First-principles data

When Hf-site La (LaHf) in HfO2 in P4_2/nmc, #137 (growth conditions chosen to minimise the dopant's formation energy, chemical potentials of -8.22 eV (La) and -9.07 eV (Hf) referenced to the elements) is calculated with r2SCAN with HSE06 band edges (remark: not checked against measurements), the ΔEf(q = -1) with the Fermi energy at the VBM is 3.83 eV, the ΔEf(q = -2) with the Fermi energy at the VBM is 9.56 eV and the formation energy with the Fermi level at midgap is 0.65 eV.

When atomic site-swapping disorder in TiSi2 in Fddd, #70 (LRO parameter 0.89, ordered = 1, random = 0) is calculated with r2SCAN on PBEsol geometries, the g(EF), electronic density of states per atom at the Fermi level is 0.40 states/(eV atom) and the per-atom energy increase over the pristine crystal is 0.113 eV per atom.

When InP (F-43m) with S replacing 3.7% of the P atoms (7.3×10²⁰ cm⁻³) (periodic doping, neutral charge state, lattice vectors held at pristine r2SCAN+rVV10 values, SOC off) is calculated with r2SCAN meta-GGA (remark: the same calculation in HSE06 missed its lab check; the sampled k-points may miss some valleys), the optical effective mass of the conduction electrons is 0.288 m_0 and the intraband plasma frequency is 1.87 eV.

We ran DD-PBE0 on HSE06 geometries on interstitial Au in β-Si3N4 in P63/m (charge -2, spin 1/2, about Cs symmetry, nucleus: Si with 4 N at 1.74 to 1.79 Å, 2.92 Å from the atom with the most spin) (remark: this charge is never the stable one) and found that its site spin magnetisation (Voronoi-cell integration) is 0.007 electrons.

We ran HISS on near-interface oxygen vacancy in a-HfO2/a-InGaZn4O7 (z = 1.8 Å into a-HfO2 (z = 0 at interface 2), bonding neighbors: 3 Hf, EF = 0 at the a-InGaZn4O7 VBM, O2 molecules as chemical potential reference) (remark: one site in one model; the defect moves or rebonds away from this site; a lower structure may be missing; not checked against measurements) and found that its formation energy (q = +2) is -3.60 eV.

When a polar o-phase (Pca21) ZrO2 (001) film with 6 layers of metal ions and vacuum on both sides (polar axis along c, 1 × (O → 2 F) per face per 27 Å² cell, face polarity as cut) is calculated with HSE06 on r2SCAN+rVV10 geometries (remark: not checked against measurements; the film left that phase as it relaxed, and what it became depends on the search; rough, as the bare film leaves this phase), the ΔE per O → 2 F exchange vs. the bare slab (HF in, H2O out, negative if favorable) is -2.930 eV.

We ran rev-vdW-DF2//r2SCAN+rVV10 on the etch step (*O)2Si(CH3)2 + HF(g) + H2O(g) → (*O)2SiF(CH3) + CH4(g) + H2O(g) (HF replacing CH3, with H2O as the proton's relay) on SiO2 (amorphous, Si-CH3 coverage 4.1 nm⁻²) (site: Si, initial bonds: O 1.64 Å, O 1.65 Å, C 1.84 Å, C 1.85 Å, bond broken: 1.85 Å, cell area: 1.45 nm²) (remark: r2SCAN+rVV10 missed its lab check on barriers; may include the release of crowding strain; one patch of a glass that a learned potential made; one site of one small amorphous model) and found that its E_act (adsorbed reactants → TS) is 1.98 eV, its transition-state energy minus the sum of the isolated reactant energies is 1.03 eV and its reverse barrier from the adsorbed products is 3.00 eV.

When the gas-phase dissociative ionization e⁻ + ZnH(NHtBu) → Zn(NHtBu)⁺ + H + 2 e⁻ is calculated with r2SCAN-D4//ωB97X-D3(BJ) (remark: not checked against measurements), the Eth (thermochemical, 0 K) is 10.78 eV.

When SF4 on OH/H-terminated Si(100)-(2×1), one of each per dimer, with the OH groups all on one side of the dimer row (intact molecule, surface coverage 0.85 nm^-2) is calculated with r2SCAN+rVV10 (remark: at best metastable, as a reacted form is lower in r2SCAN+rVV10), the distortion energy of the surface on adsorption is 0.10 eV, the E_def(adsorbate) is 0.09 eV, the interaction energy of adsorbate and substrate frozen in their adsorbed geometries is -0.71 eV, the nonlocal dispersion contribution to the adsorption energy is -0.22 eV, the adsorption-induced change in zero-point energy is 0.01 eV and the harmonic wavenumber of the highest-frequency adsorbate mode is 842 cm^-1.

When interstitial As (As_i) in zincblende SiC (q = +1, 2 unpaired spins) is calculated with HSE06 (partly with r2SCAN force constants) + T-matrix (remark: not checked against measurements; the defect's scattering is probably a little low; a weak resonance can come from the cell's size; leaves out scattering by the defect's spin or reorientation; rough, as a distortion around the defect is nearly unstable), the ν_res for phonon scattering is 4.0 THz.

We ran r2SCAN meta-GGA on interstitial B (B_i) in Rh (minimum-energy geometry along the jump path) (remark: the same calculation in PBEsol missed its lab check) and found that its trace of the relaxation volume tensor is 8.7 Å^3.

We ran CCSD(T)//ωB97X-D3(BJ) on the process e⁻ + CF3SO3H → CF3SO2⁻ + OH (DEA, gas phase) (parent molecule: trifluoromethanesulfonic acid) (remark: not checked against measurements) and found that its Eth (thermochemical, 0 K) is 0.29 eV.

When Ru self-diffusion along the (21-31) twin boundary in hcp Ru is calculated with DFT (PBEsol) (remark: the same calculation in r2SCAN missed its lab check), the Ru vacancy formation energy is 1.50 eV and the formation energy E_f of the Ru self-interstitial defect is 1.76 eV.

We ran RPBE on r2SCAN geometries on the I2 stacking fault on (0001) in a random hcp Ru0.667Mo0.333 alloy (without segregation) (remark: the same calculation in r2SCAN missed its lab check) and found that its stacking fault energy is 309 mJ/m².

When gaseous ZrCl3(dmp)⁺ (doublet, cation of: trichloro(3-dimethylaminopropyl)zirconium) is calculated with ωB97X-D3(BJ), the highest Hirshfeld spin population among the chlorine atoms is 0.04 and the Hirshfeld spin population on the 3-dimethylaminopropyl ligand is 0.83.

When an isolated pair of neutral H and Ta atoms (lowest electronic state found, spin-unrestricted) is calculated with scalar-relativistic CCSD(T) (remark: unlike r2SCAN's), the difference between the numbers of majority- and minority-spin electrons at 0.15 Å is 4, the difference between the numbers of majority- and minority-spin electrons at 0.2 Å is 4, the difference between the numbers of majority- and minority-spin electrons at 0.25 Å is 4, the difference between the numbers of majority- and minority-spin electrons at 0.3 Å is 4, the difference between the numbers of majority- and minority-spin electrons at 0.35 Å is 4 and the difference between the numbers of majority- and minority-spin electrons at 0.4 Å is 4.

We ran LAK on r2SCAN geometries on a Zn atom (neighbours O at 1.88, 1.90 and 2.05 Å; nearest metal In at 2.90 Å; 1.92 Å from the defect) at an O vacancy holding one H (charge 0; as H on metal; the missing O was bonded to 2 In, 1 Ga and 1 Zn; nearest metals Zn at 1.9 Å, In at 1.9 Å, Zn at 2.7 Å, In at 2.7 Å and In at 3.5 Å) in amorphous 4:1:1 indium-gallium-zinc oxide (remark: a learned potential made the glass; it may ionize in a larger cell; this form is never the stable one in HSE06) and found that its spin-up minus spin-down s-electron count in the atomic PAW sphere is 0.050 electrons, its α minus β p-electron population in the atom's PAW sphere is 0.055 electrons and its local d spin magnetization in the PAW sphere is 0.007 electrons.

When Ga_As substitutional defect at a 30° Shockley partial with As core in GaAs in F-43m, #216 (Burgers vector 1/6⟨112⟩, line along ⟨110⟩, glide plane (111), core structure: glide set, with its core atoms paired along the line, one defect per 16.0 Å of line) is calculated with r2SCAN meta-GGA, the dNN(Ga) at the dislocation core, q = -1 is 2.38 Å, the Löwdin charge on Ga at the dislocation core in charge state -1 is -0.11 e, the local magnetic moment of Ga at the dislocation core, charge state -1 (Hirshfeld partitioning) is 0.17 μ_B, the distance from the dislocation core center to the most stable site, q = -1 is 1.0 Å and the excess Voronoi cell volume in the defect-free core at its preferred segregation site (charge state -1) is 5.3 %.

When wurtzite GaN with Yb on 4.17% of the cation sites (stress-free, one quasi-random Ga46Yb2N48 cell) is calculated with DFT (PBEsol) (remark: not checked against measurements), the lattice parameter a is 3.204 Å and the unit-cell edge c is 5.205 Å.

We ran r2SCAN+rVV10 on single Ru atom on freestanding 1T-PtSe2 monolayer with two Se vacancies at nearest sites on opposite faces (TS for passing through the sheet) and found that its atom-to-midplane distance of the sheet is 0.83 Å, its Bader charge of Ru is 0.44 e, its Hirshfeld-partitioned spin magnetization on Ru is 1.86 μ_B, its net spin moment is 2 μ_B, its nearest-neighbour Ru–Pt distance is 2.42 Å and its nearest-neighbour Ru–Se distance is 2.61 Å.

When a Si atom (bonded to 4 N at 1.72 to 1.91 Å; 4.4 Å into the amorphous Si3N4 from the interface) in a stack of all-amorphous Al2O3-on-Si3N4 stack is calculated with HSE06 ΔSCF (remark: atoms' shifts narrowly missed their lab check; one small model of the interface; the frozen core made Si's shifts 12% too large in test molecules), the Si 2p XPS peak shift towards higher binding energy from the average position inside the amorphous Si3N4 is 0.43 eV.

When the first intermediate in the aqueous cleavage of the Si-Si bond of SiHF2-SiH3 (a cluster model of silicon) by OH⁻ (3 further explicit waters, etchant at 1 mol/L, associative path; at this point: adduct) is calculated with ωB97M-V/SMD//B3LYP-D4, the Si-Si Wiberg bond order (bond to the leaving group) is 0.90, the net atomic charge of the silicon centre from intrinsic atomic orbitals is 1.32 e, the charge of the departing Si atom in the intrinsic atomic orbital basis is 0.26 e and the Wiberg bond index of the newly formed Si–O bond is 0.67.

We ran PBEsol on r2SCAN+rVV10 geometries on a freestanding (-111)-oriented monoclinic HfO2 (P21/c) thin film with a thickness of 6 cation layers (bare, doped with 1 Nb for Hf and 1 N for O per 44 Å² cell, dopants in the second cation layer) (remark: the same calculation in r2SCAN+rVV10 missed its lab check) and found that its segregation energy from the film's middle (negative if favorable) is -0.161 eV per Nb.

We ran a collision-limit estimate on CCSD(T)//PBE0-D3(BJ) on the gas-phase reaction [GaH2I]2 → 2 GaH2I (remark: not checked against measurements) and found that its upper bound on log10(k∞/s⁻¹) at 200 °C is 7.5, its upper bound on log10(k∞/s⁻¹) at 300 °C is 9.3 and its upper bound on log10(k∞/s⁻¹) at 400 °C is 10.6.

When MoO2Cl(NH2)⁻(g) → MoO2(NH2)(g) + Cl⁻(g) is calculated with ωB97M-V//ωB97X-D3(BJ) (remark: not checked against measurements; a structure keeps a stray imaginary mode), the dissociation energy at 0 K is 2.59 eV.

We ran RPBE//rev-vdW-DF2 on AlH(dmap) adsorbed on Al/Ni-terminated NiAl(110) (dmap: 1-dimethylamino-2-propoxide) (remark: the same calculation in rev-vdW-DF2 missed its lab check) and found that its energy of formation from Al(s), CH4(g), H2O(g), NH3(g) and H2(g) is 4.12 eV.

We ran DD-RSH-CAM on Sb-site P (PSb) in orthorhombic Sb2Se3 in Pnma, #62 (4c Wyckoff site, 6 Se neighbors, mean distance 2.95 Å) (remark: a charge may not be stable) and found that its (+2/0) thermodynamic transition level above the valence band edge is 0.26 eV, its (+2/0) thermodynamic transition level below the conduction band edge is 1.14 eV, its (0/−2) thermodynamic transition level above the valence band edge is 1.27 eV and its (0/−2) thermodynamic transition level below the conduction band edge is 0.13 eV.

When the transition state of the gas-phase ligand exchange NbCl5 + SiH2Cl2 → NbHCl4 + SiHCl3 (singlet path) is calculated with ωB97X-D3(BJ), the incipient Si–Cl bond distance is 2.25 Å and the MBO of the forming Si–Cl bond is 0.73.

We ran r2SCAN meta-GGA on Al_Ta substitutional defect in amorphous Ta50C25N25 (unweighted average over sites) (remark: a learned potential made the glass) and found that its Bader charge of Al is 2.14 e, its Bader atomic volume of Al is 5.6 Å^3, its atomic magnetic moment of Al is 0.0 μ_B and its first-neighbour distance of the Al atom is 1.95 Å.

We ran r2SCAN+rVV10//rev-vdW-DF2 on the reaction CH3C(O)CC(CH)O* → CH2C(O)CC(CH)O* + H* on Mo(110) (remark: not checked against measurements) and found that its reaction energy with each species adsorbed separately is -0.07 eV.

We ran rev-vdW-DF2 on r2SCAN+rVV10 geometries on one Zr atom on suspended single-layer 1H-MoS2 with a vacancy cluster of one Mo plus its six nearest-neighbour S atoms (remark: the same calculation in r2SCAN+rVV10 missed its lab check; the empty opening is metastable) and found that its binding energy at the most stable site, relative to the free atom (positive = bound) is 9.01 eV and its most favourable site energy, adatom on the perfect sheet taken as zero is -5.61 eV.

We ran LAK on r2SCAN geometries on an O atom (bonded to 2 In, 1 Ga and 1 Zn; 3.13 Å from the defect) at interstitial H (charge -1; as a hydroxyl; nearest metals Zn at 2.4 Å, Zn at 2.5 Å, In at 2.6 Å, In at 2.6 Å and In at 3.1 Å) in amorphous In-Ga-Zn oxide (In:Ga:Zn = 5:1:6) (remark: such values missed their lab check; a learned potential made the glass; it may ionize in a larger cell; metals trap two of the electrons, and in HSE06 such forms are almost never as stable as charge +1; includes a lasting rearrangement of the glass) and found that its ¹⁷O quadrupole coupling C_Q (eQV_zz/h) is 2.22 MHz.